Computed values

ordered TaMo$_{0.5}$W$_{0.5}$Ir$_3$Co$_3$ [Imm2] / HSE06 (remark: doubtful: it includes the strain energy of another functional's geometry) / energy of mixing from TaWIr3Co3 and TaMoIr3Co3 in the Amm2 structure: 129.0 meV/atom